Computed values

- Ca$_2$Pt$_3$Rh [R$\bar{3}$m]: DFT-r2SCAN density of electronic states g(E) within roughly 0.2 eV on either side of the Fermi level 0.366 states/eV per atom, intraband plasma frequency ω$_p$ (isotropic average) 4.161 eV, ω$_p$ (basal plane) 4.194 eV, intraband plasma frequency ω$_p$ (E ∥ c) 4.095 eV, product of resistivity and electron mean free path, averaged over directions 18.48 10⁻¹⁶ Ω m², in-plane ρλ product 18.24 10⁻¹⁶ Ω m²
- VRu2Mg [Fm-3m], at 10 GPa: HISS+SOC density of electronic states g(E) within roughly 0.2 eV on either side of the Fermi level 0.596 states/eV per atom, avg. Fermi velocity v$_F$ 4.615 10⁵ m/s
- MgSc$_2$Ru [P4/mmm], in the unit cell of MgSc$_2$Zr: DFT-r2SCAN density of electronic states g(E) within roughly 0.2 eV on either side of the Fermi level 0.461 states/eV per atom, avg. Fermi velocity v$_F$ 5.105 10⁵ m/s
- Ca2Cu2BiAs [P-6m2]: LDA (VWN) density of electronic states g(E) within roughly 0.2 eV on either side of the Fermi level 0.195 states/eV per atom
- HfCo2Au [P4/mmm]: BLYP density of electronic states g(E) within roughly 0.2 eV on either side of the Fermi level 0.655 states/eV per atom, avg. Fermi velocity v$_F$ 2.243 10⁵ m/s, spin polarisation in the vicinity of the Fermi level -88.79 %, maximum local spin moment 0.553 Bohr magnetons
- IrAg2Co3 [P2/m]: DFT-PBEsol density of electronic states g(E) within roughly 0.2 eV on either side of the Fermi level 1.224 states/eV per atom, spin polarisation in the vicinity of the Fermi level -61.54 %, Hill shear modulus 63.02 GPa, aggregate Young's modulus Y (VRH) 170.1 GPa, maximum local spin moment 1.798 Bohr magnetons, ν$_{VRH}$ 0.349
- In$_3$AuP$_4$ [I$\bar{4}$2m]: DFT-PBEsol density of electronic states g(E) within roughly 0.2 eV on either side of the Fermi level 0.514 states/eV per atom
- Ta2Mo3VC3 [P3m1], on the lattice of Ta2Nb3VC3: DFT-HSE06 density of electronic states g(E) within roughly 0.2 eV on either side of the Fermi level 0.362 states/eV per atom